Calculated properties

With anisotropic Eliashberg theory in r²SCAN, we obtain for Au1 Ra1 [Pm-3m] an anisotropic Eliashberg T_c (r2SCAN) of 0.8 K.

With DD-r²SCANH with spin-orbit coupling, we obtain for HfOS [P213] a computed band gap E_g of 4.2 eV.

Calculations on CuCdZnAlTe4 [I-4] (carriers: electrons) with PBEsol, with the gap widened to HSE06's yield an ε_∞ (scissor-corrected to the HSE06 gap) of 7.6 and a static permittivity ε_s (HSE06-corrected band gap) of 10.0.

Calculations on Ba1 O4 W1 [I41/amd] with HSE06 yield a computed direct band gap of 6.12 eV.

Calculations on Ni1 Os1 Sb2 Zr2(113) [P-4m2] (no spin) with r2SCAN yield a surface energy of 1.8 J/m^2.

With r2SCAN, we obtain for Cu2Be9SnTe12 [P-42m] (temperature: 300) a proportion of heat-carrying phonon scattering due to four-phonon interactions in an r2SCAN BTE calculation at 300 K of 13.0 % and a mean free path above which phonons carry half of the heat at 300 K (Boltzmann transport, r²SCAN) of 67.4 nm.

With HSE06, we obtain for Dy6 Mo1 O12 [P21/c] (remark: 4f levels left out) a computed band gap E_g of 3.4 eV.

Calculations on Al1 Zn3 [R-3m] with r²SCAN, from the Fermi surface yield a mean free-carrier plasma frequency ω_pl of 10.00 eV.

Calculations on Mg4 N4 Zr1 [P-1] with Boltzmann equation in r²SCAN yield an off-diagonal share of κ_lat at 300 K with the r2SCAN meta-GGA of 8.00 %, a r2SCAN Boltzmann-transport lattice thermal conductivity anisotropy (highest/lowest direction) at 300 K of 1.36, a lattice contribution to the thermal conductivity along the least conducting axis at 300 K, calculated by solving the BTE with the r²SCAN functional of 5.93 W/m-K, a mean fractional phonon linewidth ⟨Γ/ω⟩ at T = 300 K from r²SCAN of 2.2 % and an average κ_L at 300 K (BTE, r2SCAN) of 6.78 W/m-K.

Calculations on Cu1 La1 Se1 Te1(111) [P21/c] with r²SCAN+rVV10 yield a surface energy of 0.7 J/m^2.

With r2SCAN, we obtain for Be1 N1 O2 P1 [Cm] (temperature: 300) a largest eigenvalue of κ_lat (r2SCAN, phonon BTE, T = 300 K) of 146.31 W/m-K, an isotopically pure average lattice thermal conductivity at 300 K (r2SCAN, BTE) of 89.19 W/m-K, a proportion of heat-carrying phonon scattering due to four-phonon interactions in an r2SCAN BTE calculation at 300 K of 5.0 %, a mean free path above which phonons carry half of the heat at 300 K (Boltzmann transport, r²SCAN) of 75.2 nm, an a-axis lattice thermal conductivity at 300 K (r2SCAN, phonon BTE) of 59.75 W/m-K and a κ_L along b at 300 K (r2SCAN, phonon BTE) of 146.31 W/m-K.

When Mg2GeSe4 (Pnma) is measured, the band gap is 2.02 eV (orthorhombic, single crystal). Calculations on Mg2GeSe4 [Pnma] with HSE06 yield a computed direct band gap of 2.55 eV.

Calculations on cubic antiperovskite Li3SeF with HSE06 yield an E_f of -2.0 eV/atom.

With r²SCAN+U, we obtain for Li5 O8 V3 [C2/m] a total magnetic moment per atom of 0.0 μB per atom.

Calculations on Se2S [P2/c] with r2SCAN yield a minimum directional electron effective mass of 0.21 mₑ, an electron effective mass in the heaviest direction of 4.97 mₑ, a splitting between the lowest and next conduction bands at the conduction band minimum of 0.52 eV, a minimum energy separation to the next conduction band for states near the CBM of 0.34 eV, a splitting between the spin-up and spin-down conduction band minima of 0.00 eV and a m_h* along the lightest direction of 0.78 mₑ.

With r2SCAN, we obtain for the (112) surface of V4NiB4 [C2/m] (no spin) a surface energy of 3.3 J/m^2.